DFT results

AlPO<sub>4</sub> in P2<sub>1</sub>, +2.4% biaxial strain in the (001) plane; HISS; theoretical smallest direct gap: 8.208 eV
Ga<sub>4</sub>BAs<sub>5</sub> in R3m, +1% uniaxial strain along [11-20]; r2SCAN; lattice constant c: 47.80 Å; density: 5.235 g/cm³; mean distance to the nearest neighbour: 2.334 Å; shortest distance from Ga to its first shell of neighbours: 2.411 Å; longest distance from Ga to its first shell of neighbours: 2.451 Å; mean transverse strain: -0.220 %
Hf2SnS6 in C2/m; HSEsol+SOC; theoretical band gap: 1.43 eV
YSc2S3 in P-3m1; PET-OMat-S (machine-learned potential); volume: 18.9 Å³/atom
MgSnO3 in P21/m, -1.5% biaxial strain in the (001) plane; SOGGA11-X; theoretical band gap: 5.21 eV [observed: MgSnO3 (phase not stated): optical gap = 3.38 eV (film, direct allowed, spray-deposited from 1:1 Mg:Sn solution, annealed at 500 C, Tauc plot)]
CdTlAsCl<sub>6</sub> in P312, on the lattice of TlCdSbCl6; r2SCAN; mean distance to the nearest neighbour: 2.635 Å; mean distance from the As site to its 6 nearest neighbours: 2.536 Å
PtNiF<sub>6</sub> in R-3, +1.5% biaxial strain in the (10-10) plane, other dimensions held; PBEsol+U; theoretical band gap: 2.11 eV
Pt<sub>5</sub>Sr in P6/mmm, +2.4% biaxial strain in the (10-10) plane; TASK; density of states within about 0.2 eV of the Fermi level: 0.568 states/eV per atom
MgO2 in Pa-3, -0.5% biaxial strain in the (001) plane; PBEsol+D3(BJ); volume: 9.2 Å³/atom
ordered Sn<sub>0.5</sub>Ge<sub>0.25</sub>Si<sub>0.25</sub> in Pmm2; PBEsol; theoretical band gap: 0.00 eV
HgCd<sub>2</sub>Mg<sub>2</sub>Te<sub>5</sub> in Imm2; HISS; theoretical band gap: 2.13 eV
Li3Sb in Fm-3m; PBE0; theoretical band gap: 1.77 eV [observed: band gap = 1.25 eV (β)]